Relaxed structures from a DFT study of Sc on Hf's site next to a vacancy of O in HfO2 (P21/c)

They can include metastable forms and reference structures, such as a clean host or a free molecule. Learned potentials proposed many of the starting structures, and made any amorphous part.

A periodic cell (Hf47O95Sc, net moment 1 μB), relaxed in HSE06:
143
Lattice="-4.2489 10.3633 -5.2169 4.2489 10.3633 5.2169 11.0918 -5.1816 -5.2374" pbc="T T T"
Sc 7.809 5.458 -8.97
O 6.154 6.464 -7.933
O 6.656 9.005 -7.739
O 8.481 0.846 -7.027
O 3.345 6.039 -7.021
O 8.482 6.051 -7.033
O 8.471 11.226 -7.046
Hf 5.083 10.126 -6.761
Hf 5.05 5.01 -6.732
Hf 7.327 2.328 -6.258
Hf 7.311 7.529 -6.336
Hf 2.175 7.563 -6.3
O 9.021 -1.725 -6.029
O 3.903 3.463 -6.027
O 9.001 3.458 -6.035
O 3.904 8.632 -6.03
O 9.024 8.64 -6.045
O -1.213 8.651 -6.015
O 10.841 -3.893 -5.383
O 10.848 1.259 -5.353
O 10.853 6.443 -5.35
O 5.721 11.614 -5.352
O 5.737 1.235 -5.33
O 0.625 6.433 -5.34
O 5.732 6.445 -5.322
O 0.63 11.62 -5.341
O 10.841 11.602 -5.349
O 6.236 3.93 -5.186
O 1.103 9.107 -5.111
O 6.213 9.106 -5.12
O 8.025 12.072 -4.459
O 8.05 1.701 -4.42
O 2.93 6.906 -4.419
O 8.046 6.91 -4.426
O -2.161 12.122 -4.442
O 2.932 12.089 -4.428
Hf 4.647 2.804 -4.154
Hf 9.778 2.811 -4.151
Hf 9.767 7.993 -4.158
Hf 9.725 13.146 -4.215
Hf -0.461 13.172 -4.151
Hf 9.79 -2.418 -4.147
Hf -0.472 8.001 -4.123
Hf 4.649 7.991 -4.139
Hf 4.648 13.169 -4.147
Hf 6.87 0.185 -3.688
Hf 11.989 0.21 -3.721
Hf 1.754 5.398 -3.701
Hf 6.877 5.401 -3.711
Hf 11.99 5.403 -3.718
Hf 1.757 10.582 -3.699
Hf 6.856 10.571 -3.715
Hf 11.993 10.585 -3.706
Hf 6.879 15.749 -3.71
O 8.589 -0.898 -3.423
O 3.483 4.318 -3.433
O 8.587 4.31 -3.434
O -1.639 9.466 -3.391
O 3.48 9.501 -3.421
O 8.601 9.518 -3.434
O 3.479 14.678 -3.422
O 8.665 14.67 -3.397
O 5.307 1.333 -2.731
O 10.413 1.327 -2.746
O 0.189 6.517 -2.722
O 5.309 6.521 -2.727
O 10.421 6.53 -2.738
O 0.194 11.701 -2.728
O 5.305 11.699 -2.735
O 10.466 11.833 -2.722
O 5.317 16.874 -2.74
O 5.78 -1.338 -2.501
O 0.673 3.849 -2.506
O 5.796 3.846 -2.536
O 10.889 3.846 -2.523
O 0.689 9.032 -2.499
O 5.788 9.033 -2.503
O 10.891 9.059 -2.505
O 0.677 14.216 -2.502
O 5.794 14.21 -2.511
O 2.504 0.872 -1.82
O 7.615 0.857 -1.815
O 2.503 6.054 -1.813
O 7.616 6.056 -1.825
O 12.722 6.052 -1.825
O 2.505 11.24 -1.813
O 7.62 11.244 -1.83
O 2.504 16.429 -1.815
Hf 4.211 -0.212 -1.528
Hf -0.886 4.954 -1.517
Hf 4.224 4.97 -1.54
Hf 9.333 4.971 -1.542
Hf 4.214 10.15 -1.528
Hf 9.314 10.142 -1.532
Hf -0.916 10.151 -1.544
Hf -0.897 15.324 -1.53
Hf 4.214 15.331 -1.533
Hf 1.332 2.375 -1.088
Hf 6.442 2.375 -1.102
Hf 11.528 2.362 -1.126
Hf 1.326 7.56 -1.093
Hf 6.43 7.554 -1.093
Hf 11.557 7.562 -1.098
Hf 1.322 12.74 -1.09
Hf 6.437 12.741 -1.097
Hf 1.319 17.93 -1.07
O 13.242 3.461 -0.853
O 3.058 3.471 -0.828
O 8.166 3.46 -0.824
O 3.046 8.644 -0.807
O 8.155 8.649 -0.817
O 3.044 13.827 -0.809
O 4.87 6.439 -0.117
O 9.99 6.429 -0.123
O 4.877 11.619 -0.123
O 0.243 3.931 0.109
O 5.369 3.931 0.09
O 10.478 3.921 0.099
O 0.231 9.107 0.11
O 5.353 9.103 0.114
O 10.463 9.091 0.107
O 0.245 14.289 0.116
O 5.355 14.286 0.103
O 0.198 19.45 0.17
O 2.062 6.91 0.803
O 7.186 6.896 0.784
O 12.301 6.881 0.789
O 2.072 12.085 0.797
O 7.188 12.078 0.792
O 2.074 17.251 0.799
Hf 3.779 7.993 1.091
Hf 8.898 7.98 1.077
Hf 3.788 13.169 1.079
Hf 6.003 5.4 1.519
Hf 6.004 10.577 1.519
O 2.624 4.327 1.791
O 2.617 9.505 1.803
O 7.723 9.485 1.799
O 2.608 14.671 1.806
O 4.44 6.525 2.498
O 4.443 11.696 2.482
O 4.918 9.039 2.741
Hf 3.358 10.161 3.716

A periodic cell (Hf47O95Sc, charge -1), relaxed in HSE06:
143
Lattice="-4.2489 10.3633 -5.2169 4.2489 10.3633 5.2169 11.0918 -5.1816 -5.2374" pbc="T T T"
Sc 7.768 5.402 -8.93
O 6.15 6.497 -7.932
O 6.661 9.02 -7.733
O 8.48 0.865 -7.043
O 3.355 6.049 -7.045
O 8.49 6.059 -7.022
O 8.478 11.236 -7.039
Hf 5.113 4.952 -6.767
Hf 5.09 10.139 -6.76
Hf 7.279 2.376 -6.334
Hf 2.195 7.545 -6.313
Hf 7.308 7.529 -6.336
O 9.018 -1.717 -6.033
O 3.902 3.463 -6.028
O 9.006 3.453 -6.042
O -1.205 8.642 -6.024
O 3.91 8.638 -6.032
O 9.023 8.646 -6.039
O 10.824 -3.897 -5.38
O 10.848 1.258 -5.352
O 5.731 1.252 -5.349
O 0.632 6.428 -5.339
O 5.744 6.438 -5.327
O 10.856 6.439 -5.35
O 0.628 11.618 -5.342
O 5.732 11.621 -5.348
O 10.853 11.603 -5.346
O 6.231 3.93 -5.153
O 1.106 9.107 -5.112
O 6.217 9.112 -5.119
O 8.032 1.728 -4.42
O 2.937 6.9 -4.422
O 8.048 6.909 -4.421
O -2.177 12.111 -4.43
O 2.935 12.083 -4.428
O 8.036 12.091 -4.424
Hf 4.653 2.807 -4.155
Hf 9.755 2.805 -4.157
Hf 9.767 7.987 -4.156
Hf 9.791 -2.413 -4.143
Hf -0.466 8.001 -4.128
Hf 4.658 7.986 -4.147
Hf -0.482 13.162 -4.144
Hf 4.651 13.17 -4.146
Hf 9.775 13.188 -4.129
Hf 6.883 0.208 -3.705
Hf 11.984 0.216 -3.715
Hf 1.756 5.396 -3.698
Hf 6.874 5.403 -3.712
Hf 11.985 5.394 -3.716
Hf 1.758 10.577 -3.7
Hf 6.874 10.583 -3.715
Hf 11.994 10.58 -3.715
Hf 6.881 15.763 -3.701
O 8.597 -0.881 -3.427
O 3.479 4.311 -3.423
O 8.59 4.317 -3.431
O -1.621 9.472 -3.397
O 3.482 9.494 -3.422
O 8.598 9.504 -3.43
O 3.471 14.672 -3.421
O 8.602 14.681 -3.429
O 5.309 1.332 -2.737
O 10.416 1.332 -2.742
O 0.193 6.518 -2.723
O 5.307 6.517 -2.727
O 10.418 6.518 -2.74
O 0.2 11.699 -2.728
O 5.307 11.697 -2.736
O 10.446 11.734 -2.737
O 5.293 16.876 -2.736
O 5.786 -1.341 -2.506
O 0.671 3.848 -2.498
O 5.791 3.846 -2.522
O 10.892 3.846 -2.515
O 0.699 9.029 -2.498
O 5.789 9.027 -2.504
O 10.897 9.034 -2.512
O 0.672 14.214 -2.496
O 5.781 14.208 -2.506
O 2.508 0.869 -1.818
O 7.615 0.861 -1.814
O 2.505 6.056 -1.812
O 7.614 6.052 -1.819
O 12.725 6.056 -1.83
O 2.511 11.238 -1.816
O 7.615 11.233 -1.818
O 2.496 16.418 -1.812
Hf 4.22 -0.221 -1.53
Hf -0.897 4.96 -1.519
Hf 4.221 4.964 -1.534
Hf 9.335 4.968 -1.539
Hf -0.921 10.143 -1.543
Hf 4.221 10.146 -1.534
Hf 9.329 10.144 -1.538
Hf -0.895 15.328 -1.521
Hf 4.212 15.331 -1.531
Hf 1.326 2.362 -1.072
Hf 6.438 2.373 -1.099
Hf 11.557 2.379 -1.098
Hf 1.324 7.561 -1.089
Hf 6.436 7.554 -1.093
Hf 11.56 7.559 -1.101
Hf 1.323 12.734 -1.09
Hf 6.442 12.741 -1.096
Hf 1.313 17.93 -1.07
O 3.049 3.468 -0.819
O 8.157 3.461 -0.821
O 13.248 3.482 -0.822
O 3.046 8.646 -0.805
O 8.157 8.643 -0.817
O 3.044 13.824 -0.806
O 4.87 6.438 -0.117
O 9.986 6.44 -0.128
O 4.878 11.616 -0.124
O 0.24 3.933 0.114
O 5.359 3.926 0.097
O 10.461 3.928 0.1
O 0.232 9.103 0.111
O 5.354 9.104 0.111
O 10.464 9.106 0.1
O 0.247 14.281 0.115
O 5.354 14.282 0.108
O 0.219 19.448 0.138
O 2.066 6.906 0.801
O 7.182 6.898 0.791
O 12.294 6.902 0.785
O 2.076 12.075 0.795
O 7.186 12.081 0.794
O 2.08 17.251 0.796
Hf 3.782 7.994 1.089
Hf 8.901 7.984 1.075
Hf 3.79 13.165 1.084
Hf 6 5.396 1.521
Hf 6.007 10.579 1.52
O 2.619 4.328 1.8
O 2.611 9.493 1.809
O 7.726 9.487 1.797
O 2.612 14.665 1.806
O 4.438 6.525 2.496
O 4.447 11.694 2.483
O 4.92 9.036 2.729
Hf 3.357 10.152 3.721
